Computed values

r²SCAN gives the (011) surface of SbO2 in Pnna (ending in 0.5 O (out of 2 O) over half a plane of Sb, 1.5 O (out of 2 O) and Sb, from the bulk band edges) an electron affinity χ of 5.24 eV.
r2SCAN with HSE06 band edges gives interstitial Sn in MgSn2O3 in Pnma (remark: further charges may be stable) a ZPL for capture of a valence-band hole (initial charge state +1) of 0.89 eV and a reorganisation energy λ for hole capture by a centre of charge +1 of 0.64 eV.
r²SCAN predicts that the (010) surface of SrPd in Cmcm (ending in Sr over Pd) has a vertical relaxation of surface strontium (negative towards the centre of the slab) of 0.02 Å.
DD-RSH-CAM gives a Ba monovacancy (V_{Ba}) in trigonal BaCa2MgSi2O8 in P-3 (remark: further charges may be stable) a (+2/0) thermodynamic transition level above the valence band edge of 1.67 eV, a (+2/0) thermodynamic transition level below the conduction band edge of 7.13 eV, an acceptor ionization energy (0/-1) of 2.40 eV, a (0/-1) thermodynamic transition level below the conduction band edge of 6.40 eV, a (-1/-2) thermodynamic transition level above the valence band edge of 2.45 eV and a (-1/-2) thermodynamic transition level below the conduction band edge of 6.35 eV.
r²SCAN gives a dilute Fe impurity in orthorhombic Zr3AlN in Cmcm (remark: it replaces Al) a solution energy E_sol at solute saturation of 0.54 eV, a volume change ΔV of -3.2 Å³ per solute atom and a magnetic moment of the solute atom of 2.8 μ_B.
r2SCAN with HSE06 band edges predicts that a native Ca interstitial (Ca_{i}) in CaO (at the allowed chemical potentials that minimize its formation energy) (remark: further charges may be stable) has a formation energy ΔEf with the Fermi level at the center of the bandgap of 4.21 eV.
r2SCAN with HSE06 band edges predicts that a Cl substitutional on F (Cl_{F}) in cubic Rb2PdF6 in Fm-3m (at the allowed chemical potentials that minimize its formation energy) has a formation energy (charge 0, Fermi level at VBM) of 0.71 eV.
r²SCAN predicts that the (110) surface plane of monoclinic Ca2CuF8 in C2/m (terminated by F over F and Cu, from the bulk band edges) (remark: The electron affinity lies outside the usual range, so it may be wrong) has an electron affinity χ of 9.11 eV.
r²SCAN gives a neutral P monovacancy (V_{P}) in orthorhombic HfP2 in Pnma (4c position, (x, y, z) = (0.11, 0.25, 0.46), phosphorus-rich environment) a defect formation energy (no ionic relaxation) of 1.26 eV.
r²SCAN predicts that the (001) surface plane of β-SnF2 (terminated by F over Sn) has a vertical relaxation of surface fluorine (negative towards the centre of the slab) of -0.87 Å.
r²SCAN predicts that a self-trapped hole (STH) in kesterite Cu2BeSnSe4 (remark: no self-trapped carrier was found) has a polaron stabilization energy of 0.00 eV.
r²SCAN predicts that the (100) surface plane of orthorhombic YB3O6 in Ibam (terminated by 2 O over B) has a γ_surf of 0.71 J/m2.
r2SCAN with HSE06 band edges predicts that a native O interstitial (O_{i}) in calcium ferrite-type SrSc2O4 (remark: further charges may be stable) has a photoluminescence linewidth at 300 K for recombination of a valence-band hole with the defect in charge state -2 of 0.72 eV.
HSE06 predicts that the (100) surface plane of monoclinic Sr2Co(PO4)2 in P21/c (terminated by a half layer of Sr2O2 over PO, from the bulk band edges) has an electron affinity χ of 0.83 eV.
r²SCAN predicts that a dilute In impurity in cubic Co7NiSi16 in Fm-3m (remark: it replaces Si; with a chemical potential of -0.25 eV for the replaced atom) has an enthalpy of dissolution of the solute from its elemental form of 1.72 eV.
r2SCAN with HSE06 band edges gives Ga on Si's site in Ru2HfSi in Fm-3m (in the growth that favours it most) (remark: Its formation energy is below zero at every Fermi level, so either the crystal takes up this defect in bulk, or a competing phase that would limit it isn't listed) a formation energy (charge 0, Fermi level at VBM) of -0.66 eV and a formation energy (charge -1, Fermi level at VBM) of -0.65 eV.
r²SCAN gives a neutral Ga vacancy in Mo2GaC MAX phase in P63/mmc (Ga-rich) a defect formation enthalpy ΔHf of 1.61 eV.
HSE06 gives the (001) surface plane of monoclinic Te2O5 in P21 (terminated by O over Te, from the bulk band edges) an IP of 8.25 eV.
HSE06 gives the (100) surface plane of orthorhombic Th2O(PO4)2 in Cmce (terminated by 2 O over Th2O5P2, from the bulk band edges) an electron affinity χ of 1.32 eV.
HSE06 gives a Ca substitutional on Al complexed with a Ca substitutional on Al (Ca_{Al}–Ca_{Al}) in alpha-Al2O3 (remark: the host may rearrange around Ca_Al–Ca_Al(+1)) a (+1/0) thermodynamic transition level above the valence band edge of 0.70 eV and a donor ionization energy (+1/0) of 7.40 eV.
HSE06 gives a Mg substitutional on In complexed with interstitial F (Mg_{In}–F_{i}) in bixbyite In2O3 (remark: Mg_In–F_i can rearrange into a lower defect; F_i can rearrange into a lower defect) a pair binding energy (isolated defects minus complex) for Mg_{In}^-1 + F_{i}^0 → (Mg_{In}-F_{i})^-1 of 0.40 eV and a pair binding energy (isolated defects minus complex) for Mg_{In}^-1 + F_{i}^-1 → (Mg_{In}-F_{i})^-2 of -0.30 eV.
r2SCAN with HSE06 band edges gives Y on La's site in La3YO6 in Ia-3 a no. of unpaired e⁻ (charge +2) of 0.00, a no. of unpaired e⁻ (charge +1) of 1 and a no. of unpaired e⁻ (charge 0) of 0.00.
r²SCAN gives the (010) surface plane of thortveitite-type Mg2P2O7 (terminated by Mg over 2 O) an occupied surface-state energy relative to the VBM of 0.24 eV, an unoccupied surface-state position below the conduction band edge of 0.65 eV and a direction-averaged surface stress (tensile positive) of 0.6 N/m.
r2SCAN with HSE06 band edges gives a F monovacancy (V_{F}) in orthorhombic Li3AlF6 in Pna21 (Wyckoff 4a (0.03, 0.1, 0.64), at the chemical potential limit that most favors the defect) a formation energy ΔEf with the Fermi level at the center of the bandgap of -0.17 eV.